transition-state theory on optB88-vdW//r2SCAN+rVV10 run on amorphous SiO₂ with 4.1 OH per 100 Å² of surface, reaction [C2H3O2]* + MoF6 → F* + [C2H3O2]MoF5 at a full inhibitor layer of acetic acid (bound by AcOH + OH* → C2H3O2* + H2O; 3.4 per nm²), less one molecule per cell,, supercell area 1.45 nm², p_gas = 10 Pa (remark: not checked against measurements; from a constrained structure, not a true saddle; one patch of a glass that a learned potential made; the slab has a lower form; with estimated vibrations) finished: log10(r_net / s⁻¹) per site at 250 °C, competing reactions neglected = -5.0, log10(r_net / s⁻¹) per site at 400 °C, competing reactions neglected = -3.9, log10(r_net / s⁻¹) per site at 550 °C, competing reactions neglected = -3.1
ωB97M-V//ωB97X-D3(BJ) run on gaseous Nb(O)H2, name: dihydridooxoniobium finished: niobium 4d content of the orbital vacated by vertical electron removal = 78 %, niobium 5s content of the orbital vacated by vertical electron removal = 14 %, share of the vertical-ionization hole orbital not accounted for by the isolated atoms' occupied shells = 5 %, RMS radius of the vertically ionized orbital = 1.4 Å
HSE06 on r2SCAN geometries run on zirconium-doped R3m InGaZnO₄ with a dopant concentration of 1.4×10²¹ cm⁻³ (11.1% of the gallium sites), Ga and Zn ordered into separate layers, periodic impurities in the neutral charge state, lattice vectors from r2SCAN before doping, SOC off (remark: not checked against measurements) finished: number of free electrons per dopant atom = 1, calculated intrinsic band gap of the host material = 2.995 eV
B3LYP-D4/C-PCM with no outer waters run on aqueous [GaF2(OH)(H2O)3], octahedral, singlet finished: Ga-F distance = 1.866 Å, r(Ga-OH) = 1.869 Å, min. Ga–water bond length = 2.109 Å, longest Ga–water bond distance = 2.192 Å
HSE06-D3//r2SCAN+rVV10 run on HCl on the wurtzite ZnO(101̄0) facet, hydroxylated with 3.0 terminal and 3.0 bridging OH per nm² and carrying 3.0 H₂O per nm², coverage 0.75 per nm², reacted: split into Cl (unbound) and H (on O), 1 Cl-H bond opened (remark: not checked against measurements; other products may be lower) finished: reaction energy for chemisorption from the gas, with reaction at the surface (negative = exothermic) = -1.26 eV
ωB97M-V//ωB97X-D3(BJ) run on dissociative ionization of gas-phase NbFCl₄ by electron impact to give NbCl₄⁺ + F + 2e⁻ (remark: not checked against measurements) finished: thermochemical threshold at 0 K = 12.34 eV
ωB97M-V//ωB97X-D3(BJ) run on product complex of the gas-phase reaction MoCl5 + Si(OCH3)(OSiH3)3 → Mo(OSi(OSiH3)3)Cl4 + CH3Cl, doublet; second reactant: a molecular model of a methoxy group; surface modeled: silica (remark: not checked against measurements) finished: relative enthalpy ΔH at 298 K (isolated reactants taken as zero) = -100.5 kJ/mol
HISS run on monoclinic hafnium dioxide in #14, pair made of a carbon dopant on an oxygen site and an interstitial hydrogen atom, O site with 4 Hf ligands, mean bond length 2.20 Å, net spin moment 1 μB when the charge is -2 and 0 μB when it is -3 (remark: one charge is never the lowest (negative U); the pair isn't bound at some charges; such barriers missed their lab check, and real ones can be far lower) finished: classical electron capture barrier at charge -2 from the configuration coordinate diagram = 0.68 eV, Marcus barrier for electron capture in charge state -2 = 0.67 eV